Calculated properties

r²SCAN gives wurtzite BeSe ((11-20) in-plane biaxial strain of +3%, no out-of-plane cell relaxation) an average nearest-neighbor distance of 2.266 Å, a shortest center-to-vertex distance in the Se coordination polyhedron of 2.266 Å and a maximum first-shell Se–neighbour separation r_max of 2.311 Å. r²SCAN predicts that Sr2AlNbO6 (space group Fm-3m) (+4.5% uniaxial strain along [111], other dimensions held) has an average nearest-neighbor distance of 2.116 Å, a shortest center-to-vertex distance in the Sr coordination polyhedron of 2.753 Å and a maximum first-shell Sr–neighbour separation r_max of 2.859 Å. r²SCAN gives AsBaH (space group R3m) (at the lattice parameters of BaPH) an average nearest-neighbor distance of 1.978 Å and a mean first-shell distance ⟨R⟩ for the As site of 1.543 Å. r²SCAN gives Ruddlesden-Popper Ba2O4Sn (under uniaxial strain of +2% in the [110] direction, other dimensions fixed) an average nearest-neighbor distance of 2.243 Å, a shortest center-to-vertex distance in the Sn coordination polyhedron of 2.063 Å and a maximum first-shell Sn–neighbour separation r_max of 2.100 Å. r²SCAN predicts that AlAs4NSb4 (space group I-4) (at the lattice parameters of Sb4GaNAs4) has an average nearest-neighbor distance of 2.346 Å and an average of the 4 shortest interatomic distances from the Al site of 2.450 Å. PBEsol predicts that CdHgS2 (space group P3m1) (+2.4% biaxial strain in the (0001) plane, other dimensions held) has an average nearest-neighbor distance of 2.576 Å, a shortest center-to-vertex distance in the S coordination polyhedron of 2.572 Å and a maximum first-shell S–neighbour separation r_max of 2.590 Å. r²SCAN gives As3BeCdSbSn2 (space group Cm) ((001) in-plane biaxial strain of -3.6%, no out-of-plane cell relaxation) an average nearest-neighbor distance of 2.367 Å, a shortest center-to-vertex distance in the Sb coordination polyhedron of 2.384 Å and a maximum first-shell Sb–neighbour separation r_max of 2.384 Å. r²SCAN predicts that MgPb2S3 (space group P-3m1) (at the lattice parameters of Pb2CdS3) has an average nearest-neighbor distance of 2.855 Å and an average of the 6 shortest interatomic distances from the Mg site of 2.739 Å. HSE06 predicts that Al5As5GaSb (space group P3m1) ((0001) in-plane biaxial strain of -4.5%, no out-of-plane cell relaxation) has an average nearest-neighbor distance of 2.408 Å, a shortest center-to-vertex distance in the Ga coordination polyhedron of 2.400 Å and a maximum first-shell Ga–neighbour separation r_max of 2.420 Å. PBEsol predicts that CsLaS2 (space group P63/mmc) (on the lattice of CsTbS2) has an average nearest-neighbor distance of 2.949 Å and an average of the 6 shortest interatomic distances from the La site of 2.819 Å. r²SCAN gives F4HLi5 (space group R-3m) ((0001) in-plane biaxial strain of +3%, no out-of-plane cell relaxation) an average nearest-neighbor distance of 2.036 Å, a shortest center-to-vertex distance in the F coordination polyhedron of 2.033 Å and a maximum first-shell F–neighbour separation r_max of 2.034 Å. r²SCAN predicts that AgGaO4Sn (space group I-4) (at the lattice parameters of AgScSnO4) has an average nearest-neighbor distance of 1.964 Å and an average of the 4 shortest interatomic distances from the Ga site of 1.862 Å. r²SCAN gives C15 Cr2Nb (under uniaxial strain of +2.4% in the [110] direction, other dimensions fixed) an average nearest-neighbor distance of 2.590 Å, a shortest center-to-vertex distance in the Cr coordination polyhedron of 2.444 Å and a maximum first-shell Cr–neighbour separation r_max of 2.503 Å. r²SCAN predicts that As2Ba (space group P2_1/m) (at the lattice parameters of CaAs2) has an average nearest-neighbor distance of 2.659 Å and an average of the 10 shortest interatomic distances from the Ba site of 3.175 Å. r²SCAN+rVV10 gives C2N2Se2Sn (space group P-1) (at the lattice parameters of SnC2N2S2) an average nearest-neighbor distance of 1.490 Å and a mean first-shell distance ⟨R⟩ for the Se site of 1.773 Å. PBEsol gives Cu2LaSn3 (space group P6/mmm) (at the lattice parameters of LaCu2Ga3) an average nearest-neighbor distance of 2.647 Å and an average of the 8 shortest interatomic distances from the Sn site of 2.619 Å.